Relaxed structures from a DFT study of one V atom on free-standing monolayer 1H-MoSe2 with two neighbouring empty Se columns

They can include metastable forms and reference structures, such as a clean host or a free molecule. Learned potentials proposed many of the starting structures, and made any amorphous part.

A slab (Mo27Se50V, net moment 3 μB), relaxed in r2SCAN+rVV10:
78
Lattice="14.8664 8.5831 0 -14.8664 8.5831 0 0 0 17" pbc="T T F"
Se 0.867 0.508 6.521
Se 4.161 4.342 6.537
Se -2.424 4.395 6.525
Se -9.082 10.024 6.522
Se 0.817 4.115 6.604
Se -5.769 4.32 6.599
Se 7.48 4.329 6.596
Se 2.522 7.109 6.619
Se -10.966 7.245 6.593
Se -7.501 7.199 6.616
Se -4.129 7.196 6.579
Se -0.775 7.164 6.59
Se 5.86 7.204 6.596
Se 9.228 7.212 6.61
Se -5.75 10.048 6.574
Se -2.421 10.034 6.577
Se 0.888 10.007 6.592
Se 4.177 10.03 6.599
Se 7.52 10.066 6.61
Se 10.923 10.054 6.575
Se -4.038 12.911 6.581
Se -0.713 12.916 6.559
Se 2.468 12.931 6.577
Se 5.757 12.92 6.61
Se -2.222 15.783 6.554
Mo 0.127 2.285 8.193
Mo 4.322 2.515 8.226
Mo -2.345 2.577 8.197
Mo 2.526 5.167 8.249
Mo -4.131 5.298 8.238
Mo -0.793 5.258 8.246
Mo 5.812 5.293 8.243
Mo -2.445 8.127 8.238
Mo -9.202 8.192 8.242
Mo -5.783 8.153 8.234
Mo 7.534 8.152 8.25
Mo 10.958 8.154 8.235
Mo -7.417 10.967 8.228
Mo -4.074 10.993 8.231
Mo -0.758 10.978 8.239
Mo -5.69 13.861 8.233
Mo -2.34 13.855 8.23
Mo 0.864 13.916 8.239
Mo -0.41 16.27 8.229
Mo -7.444 5.273 8.251
Mo -12.756 7.707 8.273
Mo 0.869 8.105 8.251
Mo 4.185 8.121 8.257
Mo 2.516 10.985 8.252
Mo 5.82 10.997 8.259
Mo 9.197 11.005 8.259
Mo 4.07 13.893 8.259
Se 0.791 4.075 9.914
Se -5.768 4.332 9.897
Se 4.168 4.324 9.944
Se 2.517 7.11 9.888
Se -7.494 7.213 9.867
Se -4.135 7.208 9.89
Se -0.784 7.17 9.899
Se 5.865 7.192 9.903
Se 9.239 7.203 9.868
Se -10.93 7.254 9.931
Se -9.081 10.037 9.938
Se -2.428 10.037 9.893
Se 0.877 10.012 9.903
Se 4.171 10.031 9.914
Se 11.002 10.043 9.914
Se -5.752 10.053 9.887
Se 7.522 10.057 9.903
Se -7.378 12.904 9.873
Se -4.037 12.908 9.879
Se -0.721 12.919 9.91
Se 2.456 12.937 9.923
Se 5.762 12.925 9.9
Se -2.225 15.772 9.907
Se 0.765 0.5 10.018
Se -2.448 4.405 9.957
V -1.048 2.286 10.479

A slab (Mo27Se50V, net moment 3 μB), relaxed in r2SCAN+rVV10:
78
Lattice="14.8664 8.5831 0 -14.8664 8.5831 0 0 0 17" pbc="T T F"
Se 4.151 4.321 6.734
Se -2.414 4.367 6.744
Se -9.066 10.018 6.72
Se 0.817 0.527 6.803
Se 0.78 4.101 6.809
Se -5.757 4.315 6.819
Se 7.492 4.331 6.808
Se 2.513 7.103 6.821
Se -10.959 7.223 6.789
Se -7.493 7.196 6.818
Se -4.118 7.196 6.787
Se -0.783 7.162 6.803
Se 5.866 7.197 6.805
Se 9.238 7.227 6.848
Se -5.738 10.049 6.78
Se -2.412 10.049 6.79
Se 0.879 10.02 6.803
Se 4.182 10.023 6.801
Se 7.529 10.066 6.831
Se -4.013 12.93 6.816
Se 2.507 12.922 6.783
Se 5.785 12.908 6.81
Se -0.683 12.955 6.805
Se -2.261 15.817 6.826
Se 10.929 10.076 6.883
Mo 5.801 5.282 8.445
Mo -5.777 8.15 8.439
Mo -2.446 8.137 8.448
Mo -9.191 8.199 8.441
Mo -7.408 10.965 8.434
Mo -4.069 10.994 8.444
Mo -10.521 11.088 8.433
Mo 0.154 2.377 8.504
Mo -2.329 2.628 8.507
Mo 2.51 5.143 8.45
Mo -7.434 5.272 8.46
Mo -4.114 5.302 8.456
Mo -0.805 5.256 8.475
Mo -12.8 7.6 8.457
Mo 0.864 8.108 8.453
Mo 4.185 8.111 8.455
Mo 7.529 8.149 8.474
Mo 10.906 8.151 8.539
Mo -0.757 10.993 8.464
Mo 2.528 10.971 8.458
Mo 5.823 10.992 8.47
Mo 9.177 11.02 8.497
Mo -5.69 13.869 8.46
Mo -2.324 13.883 8.475
Mo 0.952 13.911 8.473
Mo 4.12 13.873 8.465
Mo -0.517 16.401 8.523
Se 0.808 4.148 10.125
Se 4.155 4.308 10.147
Se -5.764 4.359 10.121
Se 2.513 7.099 10.082
Se -10.936 7.244 10.105
Se -7.492 7.216 10.07
Se -4.128 7.213 10.104
Se -0.787 7.186 10.113
Se 5.846 7.177 10.11
Se 9.177 7.183 10.128
Se -9.066 10.027 10.149
Se -5.748 10.047 10.093
Se -2.426 10.043 10.108
Se 0.882 10.011 10.111
Se 4.173 10.014 10.12
Se 7.498 10.057 10.13
Se -7.388 12.894 10.082
Se -4.035 12.893 10.097
Se -0.691 12.923 10.142
Se 2.504 12.904 10.135
Se 5.785 12.917 10.12
Se 1.018 0.633 10.249
Se -2.453 4.413 10.187
V 13.4 9.402 10.157
Se 10.906 10.064 10.233
Se -2.363 15.689 10.28

A slab (Mo27Se50V, net moment 1 μB), relaxed in r2SCAN+rVV10:
78
Lattice="14.8664 8.5831 0 -14.8664 8.5831 0 0 0 17" pbc="T T F"
Se -2.428 4.329 6.731
Se -0.818 12.897 6.725
Se 0.895 0.542 6.811
Se 0.772 4.111 6.791
Se 4.099 4.157 6.811
Se -5.774 4.308 6.794
Se 7.478 4.344 6.784
Se 2.513 7.082 6.81
Se -7.424 7.185 6.792
Se -4.104 7.173 6.765
Se -0.778 7.159 6.772
Se 5.823 7.157 6.796
Se 9.211 7.228 6.804
Se -9.032 10.029 6.758
Se -5.733 10.05 6.768
Se -2.436 10.023 6.764
Se 0.895 10.024 6.798
Se 4.136 10.049 6.821
Se 7.474 10.061 6.8
Se 10.953 10.063 6.801
Se -4.071 12.925 6.785
Se 5.712 12.967 6.845
Se -2.19 15.79 6.799
Se -10.859 7.367 6.877
Se 2.436 13.014 6.86
Mo -2.23 2.559 8.437
Mo 2.468 5.129 8.446
Mo 5.801 5.229 8.441
Mo -4.117 5.278 8.431
Mo -0.812 5.252 8.436
Mo 9.148 5.297 8.435
Mo -5.741 8.14 8.433
Mo -2.443 8.117 8.424
Mo 0.867 8.093 8.441
Mo 7.497 8.143 8.442
Mo 10.94 8.156 8.437
Mo -7.357 11.023 8.438
Mo -4.078 10.994 8.427
Mo -0.787 10.954 8.431
Mo 9.168 10.988 8.44
Mo 0.143 2.334 8.467
Mo -7.43 5.283 8.456
Mo 4.162 8.098 8.452
Mo -9.039 8.176 8.465
Mo -12.057 8.863 8.526
Mo -10.656 10.768 8.473
Mo 2.483 11.019 8.478
Mo 5.796 11.015 8.466
Mo -2.393 13.849 8.453
Mo 0.658 13.843 8.481
Mo 4.077 13.952 8.537
Mo -0.363 16.177 8.496
Se 0.775 4.149 10.101
Se 4.102 4.173 10.096
Se -5.751 4.306 10.089
Se -2.431 4.335 10.136
Se 7.486 4.346 10.09
Se 2.506 7.082 10.08
Se -7.376 7.189 10.104
Se -4.094 7.175 10.089
Se -0.793 7.161 10.091
Se 5.832 7.15 10.092
Se 9.212 7.224 10.069
Se -2.443 10.015 10.087
Se 0.856 9.999 10.099
Se 4.151 10.023 10.109
Se 7.497 10.048 10.097
Se -5.721 10.051 10.093
Se 10.957 10.064 10.074
Se -4.085 12.909 10.089
Se 5.779 12.934 10.124
V 1.744 15.468 10.07
Se -2.247 15.784 10.109
Se -10.698 7.361 10.237
Se -8.995 10.056 10.156
Se -0.837 12.839 10.155
Se 2.442 12.989 10.226
Se 0.764 0.607 10.275

A slab (Mo27Se50V, net moment 3 μB), relaxed in r2SCAN+rVV10:
78
Lattice="14.8664 8.5831 0 -14.8664 8.5831 0 0 0 17" pbc="T T F"
Se 0.72 0.553 6.721
Se -9.028 9.986 6.737
Se -10.811 7.207 6.802
Se 0.773 4.125 6.903
Se 4.1 4.233 6.889
Se -5.768 4.289 6.898
Se -2.44 4.329 6.853
Se 7.478 4.338 6.903
Se -7.428 7.149 6.877
Se 2.498 7.097 6.915
Se 5.837 7.146 6.914
Se -4.119 7.173 6.881
Se -0.801 7.16 6.884
Se 9.224 7.208 6.921
Se -5.74 10.05 6.883
Se -2.432 10.028 6.877
Se 0.873 10.009 6.89
Se 4.159 10.012 6.896
Se 7.502 10.029 6.904
Se 10.962 10.047 6.916
Se -4.059 12.912 6.883
Se -0.758 12.907 6.863
Se 5.729 12.904 6.913
Se 2.422 12.959 6.871
Se -2.219 15.784 6.886
Mo -11.651 9.528 6.988
Mo 0.11 2.289 8.538
Mo -7.446 5.257 8.539
Mo -4.135 5.278 8.546
Mo -0.819 5.255 8.545
Mo -5.778 8.133 8.532
Mo -2.458 8.123 8.541
Mo 0.85 8.096 8.544
Mo -9.105 8.154 8.494
Mo -7.406 10.993 8.539
Mo -4.076 10.995 8.535
Mo -0.779 10.969 8.538
Mo 2.502 10.996 8.54
Mo -5.704 13.857 8.547
Mo -2.382 13.852 8.538
Mo 0.771 13.938 8.535
Mo 4.03 13.916 8.548
Mo -0.327 16.192 8.54
Mo -2.222 2.545 8.553
Mo 2.467 5.153 8.559
Mo 5.797 5.224 8.568
V -12.641 7.998 8.611
Mo 4.162 8.092 8.554
Mo 7.514 8.124 8.557
Mo 10.95 8.136 8.553
Mo -10.517 10.957 8.569
Mo 5.805 10.976 8.551
Mo 9.174 10.977 8.552
Se 0.771 4.109 10.187
Se -5.774 4.3 10.195
Se -2.438 4.335 10.246
Se 2.488 7.105 10.187
Se -7.464 7.171 10.168
Se -4.128 7.183 10.199
Se -0.804 7.162 10.204
Se 5.838 7.155 10.204
Se 9.23 7.2 10.187
Se -10.893 7.287 10.181
Se -5.742 10.047 10.186
Se -2.435 10.032 10.2
Se 0.871 10.016 10.193
Se 4.151 10.022 10.202
Se 7.5 10.036 10.205
Se 10.963 10.046 10.189
Se -7.38 12.894 10.198
Se -4.052 12.905 10.197
Se -0.757 12.913 10.215
Se 5.724 12.92 10.181
Se 2.414 12.97 10.205
Se -2.2 15.772 10.207
Se 0.803 0.502 10.279
Se 4.078 4.254 10.258
Se -9.007 9.974 10.253

A slab (Mo27Se50V, net moment 3 μB), relaxed in r2SCAN+rVV10:
78
Lattice="14.8664 8.5831 0 -14.8664 8.5831 0 0 0 17" pbc="T T F"
Se 0.777 0.533 6.692
Se -2.424 4.345 6.745
Se 4.098 4.28 6.743
Se -9.008 9.993 6.744
Se 0.787 4.126 6.81
Se -5.754 4.312 6.794
Se 2.499 7.133 6.797
Se -7.442 7.185 6.819
Se -4.112 7.199 6.795
Se -0.794 7.18 6.787
Se 5.849 7.174 6.792
Se 9.238 7.211 6.817
Se -10.854 7.278 6.769
Se 0.877 10.038 6.799
Se 4.16 10.041 6.788
Se 7.514 10.048 6.789
Se -5.737 10.067 6.817
Se -2.428 10.055 6.799
Se 10.972 10.058 6.809
Se -7.374 12.906 6.813
Se -4.041 12.927 6.814
Se -0.747 12.942 6.782
Se 5.744 12.929 6.808
Se 2.421 12.986 6.788
Se -2.194 15.791 6.795
Mo -2.213 2.56 8.445
Mo 2.476 5.189 8.428
Mo -7.427 5.27 8.448
Mo -4.118 5.291 8.446
Mo -0.808 5.27 8.445
Mo 5.801 5.251 8.434
Mo -12.62 7.968 8.407
Mo 0.861 8.117 8.446
Mo 4.17 8.114 8.438
Mo 7.522 8.141 8.442
Mo -10.524 10.977 8.421
Mo 5.817 10.99 8.44
Mo 9.186 10.993 8.442
Mo 4.048 13.931 8.439
Mo 0.121 2.302 8.461
Mo -5.762 8.148 8.461
Mo -2.444 8.142 8.453
Mo -9.102 8.155 8.481
Mo 10.958 8.153 8.452
Mo -7.409 10.996 8.469
Mo -4.067 11.013 8.468
Mo -0.768 10.994 8.458
Mo 2.511 11.015 8.453
Mo -5.696 13.872 8.46
Mo -2.361 13.877 8.47
Mo 0.794 13.96 8.458
Mo -0.335 16.25 8.46
V -11.641 9.495 10.025
Se 0.792 4.154 10.08
Se -5.753 4.307 10.095
Se -2.424 4.345 10.142
Se 4.104 4.252 10.102
Se 7.477 4.348 10.099
Se 2.507 7.122 10.078
Se -7.421 7.165 10.105
Se -4.105 7.187 10.112
Se -0.788 7.176 10.107
Se 5.842 7.17 10.085
Se 9.229 7.226 10.082
Se -2.42 10.045 10.12
Se 0.883 10.027 10.103
Se 4.169 10.033 10.095
Se 7.512 10.049 10.091
Se -5.734 10.059 10.118
Se 10.969 10.069 10.084
Se -4.046 12.93 10.121
Se -0.732 12.927 10.133
Se 5.747 12.918 10.073
Se 2.443 12.974 10.119
Se -2.209 15.814 10.121
Se -10.782 7.207 10.202
Se -9.052 9.992 10.235
Se 0.746 0.611 10.308

A slab (Mo27Se50V, net moment 3 μB), relaxed in r2SCAN+rVV10:
78
Lattice="14.8664 8.5831 0 -14.8664 8.5831 0 0 0 17" pbc="T T F"
Se 0.84 0.578 6.776
Se -2.467 4.378 6.779
Se 4.234 4.369 6.774
Se -4.116 7.215 6.839
Se 5.882 7.221 6.84
Se -10.91 7.253 6.821
Se -2.398 10.027 6.84
Se 0.887 9.988 6.85
Se 4.166 10.031 6.84
Se -9.05 10.052 6.805
Se -5.711 10.064 6.834
Se 7.484 10.072 6.837
Se 10.843 10.059 6.817
Se -0.701 12.925 6.827
Se 2.464 12.937 6.826
Se -2.204 15.811 6.823
Se 0.856 3.967 6.9
Se -5.78 4.349 6.852
Se -0.767 7.111 6.853
Se 2.533 7.092 6.861
Se -7.48 7.223 6.871
Se 9.244 7.224 6.871
Se -7.325 12.93 6.857
Se -4 12.922 6.853
Se 5.756 12.932 6.856
Mo -0.267 2.21 8.499
V 2.171 2.19 8.499
Mo -2.512 2.594 8.5
Mo 4.347 2.595 8.5
Mo -0.8 5.186 8.5
Mo 2.569 5.153 8.5
Mo -7.448 5.297 8.5
Mo -4.13 5.325 8.5
Mo 5.886 5.332 8.5
Mo -12.697 7.751 8.5
Mo -2.424 8.117 8.5
Mo 0.883 8.069 8.5
Mo 4.191 8.12 8.5
Mo -9.187 8.182 8.5
Mo -5.765 8.172 8.5
Mo 7.534 8.178 8.5
Mo 10.954 8.18 8.5
Mo -7.341 11.004 8.5
Mo -4.039 10.995 8.5
Mo -0.745 10.976 8.5
Mo 2.515 10.983 8.5
Mo 5.805 11.002 8.5
Mo 9.123 11.015 8.5
Mo -5.653 13.881 8.5
Mo -2.314 13.883 8.5
Mo 0.877 13.922 8.5
Mo 4.067 13.903 8.5
Mo -0.395 16.294 8.499
Se 0.856 3.967 10.1
Se -5.78 4.348 10.148
Se -0.767 7.111 10.147
Se 2.533 7.092 10.139
Se -7.48 7.223 10.129
Se 9.244 7.224 10.129
Se -7.325 12.93 10.143
Se -3.999 12.922 10.147
Se 5.756 12.932 10.144
Se 0.84 0.578 10.223
Se -2.467 4.378 10.221
Se 4.234 4.369 10.226
Se -4.116 7.215 10.161
Se 5.882 7.221 10.16
Se -10.91 7.252 10.179
Se -2.398 10.027 10.16
Se 0.887 9.988 10.15
Se 4.166 10.031 10.16
Se -9.051 10.052 10.195
Se -5.711 10.064 10.166
Se 7.485 10.072 10.163
Se 10.843 10.059 10.182
Se -0.701 12.925 10.173
Se 2.464 12.937 10.173
Se -2.203 15.812 10.176

A slab (Mo27Se50V, net moment 5 μB), relaxed in r2SCAN+rVV10:
78
Lattice="14.8664 8.5831 0 -14.8664 8.5831 0 0 0 17" pbc="T T F"
Se -2.4 4.301 6.703
Se 4.144 4.29 6.742
Se -14.024 9.05 6.721
Se 10.776 10.008 6.692
Se -0.837 12.914 6.728
Se 0.922 4.082 6.781
Se -5.768 4.327 6.772
Se 7.478 4.335 6.779
Se -0.76 7.108 6.778
Se 2.524 7.139 6.781
Se -7.45 7.226 6.786
Se -4.104 7.168 6.76
Se 5.824 7.191 6.777
Se 9.183 7.204 6.796
Se -10.795 7.277 6.771
Se -2.448 10.012 6.763
Se 0.87 10.029 6.794
Se -9.155 10.098 6.78
Se -5.768 10.059 6.767
Se 4.121 10.068 6.799
Se 7.442 10.065 6.783
Se -4.073 12.925 6.784
Se 2.417 12.994 6.833
Se 5.73 12.96 6.814
Se -2.184 15.832 6.821
Mo 1.542 2.242 8.426
Mo -2.629 2.482 8.406
Mo 4.034 2.461 8.437
Mo -0.775 5.165 8.416
Mo 2.523 5.212 8.433
Mo -7.431 5.299 8.432
Mo -4.075 5.252 8.411
Mo 5.823 5.28 8.431
Mo 9.14 5.282 8.432
Mo -5.755 8.147 8.419
Mo -2.438 8.093 8.415
Mo 0.874 8.094 8.432
Mo 4.162 8.133 8.441
Mo -9.118 8.218 8.434
Mo 7.482 8.15 8.431
Mo 10.869 8.193 8.427
Mo -12.258 8.444 8.421
Mo -7.419 11.016 8.438
Mo -4.096 10.99 8.424
Mo -0.808 10.962 8.428
Mo 5.78 11.026 8.445
Mo 9.136 10.987 8.419
Mo 2.474 11.022 8.466
Mo 0.673 13.836 8.481
Mo -2.41 13.869 8.454
Mo 4.084 13.932 8.498
Mo -0.329 16.158 8.513
V 1.747 15.509 10.042
Se 0.906 4.092 10.06
Se -5.747 4.327 10.067
Se -2.404 4.295 10.117
Se 4.155 4.292 10.113
Se 7.478 4.34 10.086
Se -0.775 7.1 10.06
Se 2.517 7.133 10.088
Se -7.423 7.228 10.067
Se -4.098 7.161 10.066
Se 5.832 7.187 10.09
Se 9.183 7.207 10.064
Se -5.76 10.049 10.083
Se -2.455 9.996 10.078
Se 0.839 10.004 10.089
Se 4.142 10.048 10.103
Se 10.787 10.019 10.138
Se -9.137 10.104 10.109
Se 7.465 10.062 10.08
Se -4.089 12.906 10.089
Se -0.848 12.852 10.148
Se 5.786 12.938 10.097
Se -2.25 15.826 10.092
Se -10.686 7.259 10.217
Se 2.441 12.99 10.206
Se 0.749 0.605 10.308

A slab (Mo27Se50V, net moment 5 μB), relaxed in r2SCAN+rVV10:
78
Lattice="14.8664 8.5831 0 -14.8664 8.5831 0 0 0 17" pbc="T T F"
Se 4.161 4.378 6.7
Se 5.874 7.21 6.75
Se 4.169 10.082 6.741
Se 7.525 10.061 6.748
Se -0.8 12.886 6.748
Se 2.376 12.989 6.745
Se -2.337 4.194 6.768
Se 1.01 4.197 6.764
Se -5.732 4.312 6.761
Se -4.114 7.139 6.773
Se -0.766 7.103 6.776
Se -7.514 7.217 6.788
Se 2.545 7.201 6.761
Se 9.23 7.174 6.772
Se -10.977 7.322 6.77
Se -5.807 10.024 6.79
Se -2.457 9.991 6.771
Se 0.859 10.025 6.758
Se 10.945 9.997 6.759
Se -9.197 10.084 6.798
Se -7.377 12.885 6.778
Se -4.085 12.851 6.777
Se 5.736 12.959 6.756
Se -2.231 15.687 6.775
Se -0.09 1.047 7.01
Mo -2.214 2.282 8.363
Mo 4.043 2.586 8.434
Mo -4.046 5.214 8.409
Mo -0.698 5.166 8.419
Mo -7.442 5.288 8.404
Mo 2.571 5.299 8.437
Mo 5.852 5.299 8.409
Mo -5.802 8.107 8.429
Mo -2.442 8.076 8.421
Mo 0.881 8.117 8.414
Mo 7.541 8.15 8.402
Mo 10.928 8.112 8.415
Mo -12.741 8.244 8.355
Mo -9.206 8.179 8.445
Mo 4.205 8.172 8.403
Mo -4.116 10.946 8.438
Mo -7.461 10.998 8.448
Mo -0.796 10.95 8.422
Mo 2.493 11.019 8.404
Mo 5.827 11.027 8.393
Mo 9.208 10.978 8.398
Mo -5.709 13.837 8.429
Mo -2.434 13.786 8.448
Mo 4.011 13.918 8.381
Mo 0.689 13.956 8.423
Mo 1.398 2.482 8.523
Mo -0.493 16.156 8.509
Se -2.339 4.174 10.018
Se -5.737 4.304 10.042
Se 10.958 10.023 10.017
Se 7.522 10.067 10.041
Se 5.731 12.948 10.027
Se 7.484 4.336 10.08
Se 4.2 4.386 10.119
Se -4.106 7.121 10.064
Se -0.765 7.107 10.06
Se -10.971 7.243 10.072
Se -7.497 7.181 10.065
Se 2.557 7.228 10.073
Se 5.875 7.221 10.057
Se 9.216 7.199 10.057
V -11.802 9.554 10.083
Se -5.793 10.009 10.089
Se -2.443 9.983 10.082
Se 0.873 10.024 10.067
Se 4.179 10.087 10.054
Se -4.099 12.849 10.101
Se -0.781 12.875 10.11
Se 2.395 12.971 10.06
Se 0.982 4.274 10.157
Se -9.212 10.047 10.159
Se -2.29 15.688 10.151
Se 0.575 0.682 10.3

A slab (Mo27Se50V, net moment 3 μB), relaxed in r2SCAN+rVV10:
78
Lattice="14.8664 8.5831 0 -14.8664 8.5831 0 0 0 17" pbc="T T F"
Se 0.51 0.737 6.763
Se 1.013 4.234 6.796
Se 4.191 4.375 6.796
Se 2.564 7.209 6.848
Se -10.95 7.281 6.806
Se 0.879 10.018 6.848
Se 4.195 10.082 6.846
Se -0.769 12.892 6.823
Se 2.406 12.964 6.83
Se -2.276 15.697 6.802
Se -2.318 4.162 6.919
Se -5.718 4.311 6.884
Se -4.102 7.13 6.886
Se -0.758 7.103 6.869
Se -7.512 7.222 6.904
Se 5.895 7.217 6.853
Se 9.238 7.186 6.884
Se -5.792 10.015 6.889
Se -2.443 9.988 6.863
Se 10.997 10.015 6.925
Se -9.194 10.087 6.893
Se 7.55 10.069 6.871
Se -7.36 12.884 6.882
Se -4.075 12.851 6.866
Se 5.751 12.96 6.87
Mo -12.829 7.987 8.314
Mo 1.463 2.464 8.495
Mo 4.06 2.588 8.539
Mo -4.031 5.21 8.529
Mo -0.69 5.17 8.516
Mo -7.433 5.291 8.519
Mo 2.585 5.297 8.505
Mo 5.871 5.308 8.509
Mo -5.789 8.111 8.537
Mo -2.424 8.079 8.52
Mo 0.896 8.115 8.506
Mo 10.944 8.108 8.532
Mo -9.243 8.189 8.54
Mo 4.219 8.172 8.503
Mo 7.554 8.154 8.516
Mo -4.098 10.948 8.53
Mo -7.448 10.986 8.548
Mo -0.775 10.956 8.503
Mo 2.51 11.015 8.502
Mo 5.84 11.031 8.508
Mo 9.228 10.982 8.526
Mo -5.691 13.838 8.529
Mo -2.399 13.803 8.509
Mo 0.769 13.949 8.484
Mo 4.002 13.934 8.481
Mo -0.516 16.231 8.46
Mo -2.173 2.278 8.585
V -12.094 9.515 9.966
Se -0.018 1.018 10.089
Se 5.727 12.964 10.133
Se -2.317 4.204 10.17
Se 1.004 4.228 10.183
Se -5.726 4.312 10.167
Se 4.209 4.394 10.207
Se -4.09 7.131 10.173
Se -0.743 7.109 10.157
Se -7.512 7.202 10.16
Se 2.566 7.212 10.161
Se 5.884 7.222 10.164
Se 9.229 7.188 10.167
Se -10.998 7.268 10.198
Se -5.777 10.014 10.192
Se -2.422 9.993 10.172
Se 0.883 10.023 10.157
Se 10.961 10.01 10.173
Se -9.235 10.054 10.237
Se 4.187 10.083 10.159
Se 7.532 10.07 10.162
Se -7.368 12.91 10.178
Se -4.057 12.862 10.181
Se -0.739 12.891 10.166
Se 2.414 12.973 10.16
Se -2.236 15.698 10.197

A slab (Mo27Se50V, net moment 1 μB), relaxed in r2SCAN+rVV10:
78
Lattice="14.8664 8.5831 0 -14.8664 8.5831 0 0 0 17" pbc="T T F"
Se -9.022 10.01 6.725
Se -0.797 12.9 6.731
Se 0.821 0.506 6.811
Se -5.763 4.305 6.784
Se -2.431 4.331 6.758
Se 7.476 4.347 6.798
Se 2.518 7.048 6.845
Se -0.772 7.146 6.792
Se 5.833 7.141 6.821
Se -7.42 7.18 6.785
Se -4.099 7.178 6.768
Se 9.214 7.22 6.81
Se -10.842 7.375 6.799
Se -5.725 10.046 6.764
Se -2.422 10.027 6.765
Se 0.894 10.013 6.794
Se 4.154 10.026 6.8
Se 7.494 10.049 6.797
Se 10.955 10.055 6.811
Se -4.073 12.914 6.772
Se 5.739 12.947 6.804
Se 2.413 13.038 6.801
Se -2.209 15.781 6.791
Se 0.788 4.08 6.877
Se 4.115 4.186 6.86
Mo -7.424 5.275 8.435
Mo -4.13 5.284 8.438
Mo 9.162 5.288 8.441
Mo -5.744 8.139 8.427
Mo -2.442 8.125 8.433
Mo 10.929 8.157 8.447
Mo -7.356 11.008 8.431
Mo -4.07 10.993 8.424
Mo -0.774 10.963 8.431
Mo 2.504 11.03 8.44
Mo 5.804 11.005 8.442
Mo 9.175 10.994 8.442
Mo -2.405 13.839 8.436
Mo 0.636 13.956 8.437
Mo 4.071 13.98 8.438
Mo 0.091 2.294 8.526
Mo -2.26 2.555 8.473
Mo 2.483 5.139 8.537
Mo 5.819 5.225 8.478
Mo -0.823 5.252 8.465
Mo 0.877 8.091 8.456
Mo 4.167 8.096 8.466
Mo 7.51 8.139 8.452
Mo -9.059 8.171 8.453
Mo -12.09 8.764 8.496
Mo -10.58 10.816 8.481
Mo -0.355 16.124 8.467
V 2.336 2.36 10.069
Se -5.769 4.311 10.091
Se 2.513 7.122 10.124
Se -7.399 7.175 10.089
Se -4.106 7.187 10.094
Se -0.8 7.186 10.104
Se 5.848 7.168 10.109
Se 9.218 7.213 10.08
Se -10.808 7.329 10.109
Se -5.714 10.044 10.087
Se -2.429 10.034 10.089
Se 0.884 10.034 10.089
Se 4.154 10.052 10.097
Se 7.496 10.06 10.092
Se 10.939 10.05 10.096
Se -7.35 12.909 10.099
Se -4.067 12.9 10.091
Se -0.801 12.894 10.136
Se 2.41 13.041 10.074
Se 5.742 12.951 10.069
Se -2.243 15.764 10.101
Se 0.712 4.222 10.237
Se 4.134 4.205 10.226
Se -2.473 4.349 10.156
Se -8.963 10.023 10.155
Se -14.037 8.943 10.275

A slab (Mo27Se50V, net moment 1 μB), relaxed in r2SCAN+rVV10:
78
Lattice="14.8664 8.5831 0 -14.8664 8.5831 0 0 0 17" pbc="T T F"
Se -14.042 8.941 6.725
Se 0.707 4.22 6.763
Se 4.129 4.203 6.773
Se -2.478 4.347 6.844
Se -8.968 10.022 6.845
V 2.331 2.358 6.93
Se -5.774 4.309 6.909
Se 2.508 7.12 6.876
Se -7.405 7.173 6.911
Se -4.111 7.186 6.906
Se -0.805 7.184 6.896
Se 5.843 7.166 6.89
Se 9.213 7.211 6.92
Se -10.814 7.327 6.892
Se -5.719 10.043 6.913
Se -2.434 10.032 6.911
Se 0.879 10.032 6.91
Se 10.934 10.048 6.904
Se 4.149 10.05 6.903
Se 7.491 10.058 6.908
Se -7.355 12.907 6.901
Se -4.072 12.898 6.909
Se -0.806 12.892 6.864
Se 5.737 12.949 6.931
Se 2.405 13.039 6.926
Se -2.248 15.763 6.899
Mo 0.086 2.293 8.474
Mo -2.265 2.553 8.527
Mo 2.478 5.137 8.462
Mo -0.828 5.25 8.535
Mo 5.814 5.223 8.522
Mo 0.872 8.089 8.544
Mo 4.162 8.094 8.534
Mo 7.505 8.138 8.548
Mo -9.065 8.169 8.547
Mo -12.095 8.762 8.504
Mo -10.585 10.814 8.519
Mo -0.36 16.122 8.533
Mo -7.429 5.273 8.565
Mo -4.135 5.282 8.562
Mo 9.157 5.287 8.559
Mo -5.749 8.137 8.573
Mo -2.447 8.123 8.567
Mo 10.924 8.155 8.553
Mo -7.361 11.007 8.569
Mo -4.075 10.991 8.576
Mo -0.779 10.961 8.569
Mo 2.499 11.028 8.56
Mo 5.799 11.003 8.558
Mo 9.17 10.992 8.558
Mo -2.41 13.837 8.564
Mo 0.631 13.955 8.563
Mo 4.066 13.978 8.563
Se 0.782 4.078 10.123
Se 4.11 4.185 10.14
Se 0.816 0.504 10.189
Se -5.769 4.303 10.216
Se -2.437 4.329 10.242
Se 7.471 4.345 10.202
Se 2.513 7.046 10.155
Se -0.777 7.144 10.208
Se 5.828 7.139 10.179
Se -7.425 7.178 10.215
Se -4.104 7.176 10.232
Se 9.209 7.218 10.19
Se -10.847 7.373 10.201
Se -5.73 10.044 10.236
Se -2.427 10.025 10.235
Se 0.889 10.011 10.206
Se 4.149 10.024 10.2
Se 7.489 10.047 10.203
Se 10.95 10.054 10.189
Se -4.078 12.912 10.228
Se 5.734 12.945 10.196
Se 2.408 13.036 10.199
Se -2.214 15.779 10.209
Se -9.027 10.008 10.275
Se -0.802 12.898 10.269
